## Ca2IrRhO6 (C2/m, No. 12)
PBEsol+DMFT results
maximum PM-phase persistent d-shell moment: 0.062 μ_B
largest instantaneous d-shell magnetic moment: 1.141 μ_B
quasi-particle mass in units of the bare band mass: 1.011

## MnFe3Co2 (Cmmm, No. 65), (010) face, 6.0 Å film
PBEsol+DMFT results
maximum PM-phase persistent d-shell moment: 2.453 μ_B
largest instantaneous d-shell magnetic moment: 2.935 μ_B

## PdCoO2 delafossite
PBEsol+DMFT results
maximum PM-phase persistent d-shell moment: 0.090 μ_B
largest instantaneous d-shell magnetic moment: 1.032 μ_B

## ZrRh6Ge4 (P-6m2, No. 187), neutral missing germanium atom (v_Ge) (9-fold site), 33-atom cell
PBEsol+DMFT results
maximum PM-phase persistent d-shell moment: 0.068 μ_B
largest instantaneous d-shell magnetic moment: 1.216 μ_B

## IrRhZnSn (F-43m, No. 216), (110) face, 4.4 Å film
PBEsol+DMFT results
maximum PM-phase persistent d-shell moment: 0.108 μ_B
largest instantaneous d-shell magnetic moment: 1.135 μ_B
quasi-particle mass in units of the bare band mass: 1.094

## Mn13Si3 (Pm-3m, No. 221), vanadium substituting for manganese (site 2 of 4), 1 in 26
PBEsol+DMFT results
maximum PM-phase persistent d-shell moment: 2.482 μ_B
largest instantaneous d-shell magnetic moment: 2.889 μ_B

## FePtNi2 (I4/mmm, No. 139), neutral missing platinum atom (v_Pt), 32-atom cell
PBEsol+DMFT results
maximum PM-phase persistent d-shell moment: 2.718 μ_B
largest instantaneous d-shell magnetic moment: 2.888 μ_B

## TaNbSi (Fmmm), (110) surface, 4.4 Å film
PBEsol+DMFT results
maximum PM-phase persistent d-shell moment: 0.098 μ_B
largest instantaneous d-shell magnetic moment: 1.718 μ_B
quasi-particle mass in units of the bare band mass: 1.044

## Sc2NiIn (P4/mmm, No. 123)
PBEsol+DMFT results
maximum PM-phase persistent d-shell moment: 0.046 μ_B
largest instantaneous d-shell magnetic moment: 1.016 μ_B
quasi-particle mass in units of the bare band mass: 1.089

## TiCoNiGa (F-43m, No. 216), tungsten substituting for titanium (W_Ti), 1 in 8
PBEsol+DMFT results
maximum PM-phase persistent d-shell moment: 0.494 μ_B
largest instantaneous d-shell magnetic moment: 1.588 μ_B

## MgSc3Fe2 (P4/mmm, No. 123)
PBEsol+DMFT results
maximum PM-phase persistent d-shell moment: 0.411 μ_B
largest instantaneous d-shell magnetic moment: 1.722 μ_B
quasi-particle mass in units of the bare band mass: 1.340

## barium hafnium sulfide (Cmmm, No. 65), vanadium substituting for hafnium, 1 in 6
PBEsol+DMFT results
maximum PM-phase persistent d-shell moment: 1.134 μ_B
largest instantaneous d-shell magnetic moment: 1.851 μ_B

## Ta2Mn3Ge (R-3m, No. 166)
PBEsol+DMFT results
maximum PM-phase persistent d-shell moment: 1.174 μ_B
largest instantaneous d-shell magnetic moment: 2.286 μ_B

## NbPd2 (Immm), Mn substituting for Pd, 10% Mn
PBEsol+DMFT results
maximum PM-phase persistent d-shell moment: 3.465 μ_B
largest instantaneous d-shell magnetic moment: 3.639 μ_B

## M-type lutetium orthotantalate, manganese substituting for lutetium (Mn_Lu), 1 in 4
PBEsol+DMFT results
maximum PM-phase persistent d-shell moment: 3.923 μ_B
largest instantaneous d-shell magnetic moment: 3.998 μ_B

## CoNiAl6 (R3m, No. 160)
PBEsol+DMFT results
maximum PM-phase persistent d-shell moment: 0.830 μ_B
largest instantaneous d-shell magnetic moment: 1.585 μ_B
quasi-particle mass in units of the bare band mass: 1.780

## CoNi2Sn4 (C2/m, No. 12), (110) face, 7.6 Å film
PBEsol+DMFT results
maximum PM-phase persistent d-shell moment: 0.283 μ_B
largest instantaneous d-shell magnetic moment: 1.398 μ_B
quasi-particle mass in units of the bare band mass: 1.331

## Mn2TiS4 (C2/m, No. 12), (010) face, 8.2 Å film
PBEsol+DMFT results
maximum PM-phase persistent d-shell moment: 3.854 μ_B
largest instantaneous d-shell magnetic moment: 3.983 μ_B

## FeSi (Pm-3m), Sn substituting for Fe, 1 in 16
PBEsol+DMFT results
maximum PM-phase persistent d-shell moment: 0.309 μ_B
largest instantaneous d-shell magnetic moment: 1.629 μ_B

## Sr2MoAlO6 (Fm-3m, No. 225), tantalum substituting for molybdenum (Ta_Mo), 1 in 4
PBEsol+DMFT results
maximum PM-phase persistent d-shell moment: 0.757 μ_B
largest instantaneous d-shell magnetic moment: 1.664 μ_B

## ScCo2Zn (Cmcm)
PBEsol+DMFT results
maximum PM-phase persistent d-shell moment: 0.233 μ_B
largest instantaneous d-shell magnetic moment: 1.375 μ_B
quasi-particle mass in units of the bare band mass: 1.498

## half-Heusler VCoGe, neutral antisite vanadium on the cobalt sublattice, 24-atom cell
PBEsol+DMFT results
maximum PM-phase persistent d-shell moment: 0.641 μ_B
largest instantaneous d-shell magnetic moment: 1.873 μ_B

## V2Au (Fmmm, No. 69)
PBEsol+DMFT results
maximum PM-phase persistent d-shell moment: 0.289 μ_B
largest instantaneous d-shell magnetic moment: 1.948 μ_B
quasi-particle mass in units of the bare band mass: 1.370

## BaCaCuBiO5 (P4mm, No. 99), potassium substituting for calcium (K_Ca), 1 in 4
PBEsol+DMFT results
maximum PM-phase persistent d-shell moment: 0.010 μ_B
largest instantaneous d-shell magnetic moment: 0.474 μ_B